First-principles data

r2SCAN on HSE06 geometries run on m-HfO₂, Ir at the Hf position, charge +2, spin 3/2, about C1 symmetry, nucleus: O with 1 Ir at 1.99 Å and 3 Hf at 2.21 to 2.40 Å, 1.99 Å from the atom with the most spin (remark: the ground state is unsure) finished: ¹⁷O CQ = -4.72 MHz, site spin magnetisation (Voronoi-cell integration) = 0.141 electrons
r2SCAN on HSE06 geometries run on alpha-Al2O3 [R-3c], Ir on Al's site, charge +1, spin 1/2, about C3 symmetry, nucleus: O with 4 Al at 1.85 to 1.97 Å, 4.38 Å from the atom with the most spin, mean of 3 alike finished: ¹⁷O CQ = 2.24 MHz, site spin magnetisation (Voronoi-cell integration) = 0.003 electrons
r2SCAN on HSE06 geometries run on monoclinic ZrO2 [P21/c], C on O's site next to Nb on Zr's site, charge 0, spin 1/2, on the O site with 4 Zr at a mean 2.21 Å, about C1 symmetry, nucleus: O with 3 Zr at 2.14 to 2.27 Å and 1 Nb at 2.33 Å, 2.63 Å from the atom with the most spin (remark: this charge is never the stable one) finished: ¹⁷O CQ = -1.51 MHz, site spin magnetisation (Voronoi-cell integration) = 0.031 electrons
r2SCAN on HSE06 geometries run on zircon-type ZrSiO₄, Al at the Si position complexed with F at the O position, charge -1, spin 1/2, about Cs symmetry, nucleus: O with 1 Si at 1.61 Å and 2 Zr at 2.16 to 2.19 Å, 2.16 Å from the atom with the most spin (remark: the sign means little, as η is near 1) finished: ¹⁷O CQ = -2.59 MHz
HSE06 run on alpha-quartz SiO₂, Ir at the Si position, charge -2, spin 1/2, about C1 symmetry, nucleus: O with 1 Si at 1.58 Å and 1 Ir at 2.03 Å, 2.03 Å from the atom with the most spin (remark: the sign means little, as η is near 1) finished: ¹⁷O CQ = 3.74 MHz, ηQ = 1
r2SCAN on HSE06 geometries run on cubic Y2O3 [Ia-3], Ca on Y's site next to F on O's site, charge +1, spin 1/2, on the Y site with 6 O at a mean 2.28 Å, about C1 symmetry, nucleus: O with 4 Y at 2.26 to 2.34 Å, 2.86 Å from the atom with the most spin finished: ¹⁷O CQ = -1.62 MHz, site spin magnetisation (Voronoi-cell integration) = 0.077 electrons
r2SCAN on HSE06 geometries run on MgO, Na at the Mg position complexed with Ti at the Mg position, charge -1, spin 1, about C2v symmetry, nucleus: O with 5 Mg at 2.07 to 2.13 Å and 1 Ti at 2.17 Å, 2.17 Å from the atom with the most spin, mean of 2 alike (remark: the sign means little, as η is near 1) finished: ¹⁷O CQ = -0.40 MHz
r2SCAN on HSE06 geometries run on HfZrO₄ [No. 7], C at the O position complexed with F at the O position, polar orthorhombic phase, Hf and Zr in alternate (001) planes, charge -2, spin 1/2, on the O site with 1 Hf and 2 Zr at a mean 2.11 Å and the O site with 2 Hf and 2 Zr at a mean 2.19 Å, about C1 symmetry, nucleus: O with 2 Zr at 2.01 to 2.20 Å and 1 Hf at 2.08 Å, 2.2 Å from the atom with the most spin finished: ¹⁷O CQ = 1.73 MHz, site spin magnetisation (Voronoi-cell integration) = 0.054 electrons
r2SCAN on HSE06 geometries run on rutile SnO₂ [No. 136], Os at the Sn position, charge +3, spin 1/2, about D2h symmetry, nucleus: O with 1 Os at 1.85 Å and 2 Sn at 2.26 to 2.27 Å, 1.85 Å from the atom with the most spin, mean of 2 alike finished: ¹⁷O CQ = -2.32 MHz, site spin magnetisation (Voronoi-cell integration) = -0.016 electrons
r2SCAN on HSE06 geometries run on argutite (GeO₂), Zn at the Ge position, charge 0, spin 1, about Cs symmetry, nucleus: O with 3 Ge at 1.89 to 1.90 Å, 2.63 Å from the atom with the most spin, mean of 2 alike finished: ¹⁷O CQ = 6.97 MHz, site spin magnetisation (Voronoi-cell integration) = 0.038 electrons
r2SCAN on HSE06 geometries run on bixbyite In₂O₃ [No. 206], Ga at the In position complexed with N at the O position, charge +2, spin 1/2, on the In site with 6 O at a mean 2.19 Å, about C1 symmetry, nucleus: O with 1 Ga at 2.05 Å and 3 In at 2.16 to 2.20 Å, 2.92 Å from the atom with the most spin finished: ¹⁷O CQ = -1.49 MHz, site spin magnetisation (Voronoi-cell integration) = 0.022 electrons
HSE06 run on hafnon (HfSiO₄), Co at the Hf position, charge -2, spin 3/2, about Cs symmetry, nucleus: O with 1 Si at 1.60 Å, 1 Co at 2.05 Å and 1 Hf at 2.16 Å, 2.05 Å from the atom with the most spin (remark: the sign means little, as η is near 1) finished: ¹⁷O CQ = 2.79 MHz, ηQ = 0.94
r2SCAN on HSE06 geometries run on zinc-blende GaAs [F-43m], Ga on As's site next to O on As's site, charge 0, spin 1/2, about C1 symmetry, nucleus: O with 3 Ga at 1.98 to 2.03 Å, part of the defect, 3.97 Å from the atom with the most spin finished: ¹⁷O CQ = 6.15 MHz, site spin magnetisation (Voronoi-cell integration) = -0.001 electrons
HSE06 run on anatase (TiO₂), N at the O position complexed with Y at the Ti position, charge +1, spin 1/2, about Cs symmetry, nucleus: O with 3 Ti at 1.91 to 1.99 Å, 2.7 Å from the atom with the most spin, mean of 2 alike (remark: the sign means little, as η is near 1) finished: ¹⁷O CQ = -1.01 MHz, ηQ = 0.98
r2SCAN on HSE06 geometries run on beta-Ga2O3 [C2/m], Ca on Ga's site, charge 0, spin 1/2, on the Ga site with 6 O at a mean 2.00 Å, about C1 symmetry, nucleus: O with 3 Ga at 1.86 to 1.95 Å, 2.77 Å from the atom with the most spin finished: ¹⁷O CQ = 6.21 MHz, site spin magnetisation (Voronoi-cell integration) = 0.054 electrons
r2SCAN on HSE06 geometries run on tetragonal SrTiO3 [I4/mcm], Ni on Ti's site, charge -2, spin 1, about C4h symmetry, nucleus: O with 1 Ti at 1.82 Å, 1 Ni at 2.04 Å and 4 Sr at 2.70 to 2.76 Å, 2.04 Å from the atom with the most spin, mean of 6 alike (remark: some of the distortion may be the host's own) finished: ¹⁷O CQ = -1.13 MHz, site spin magnetisation (Voronoi-cell integration) = 0.045 electrons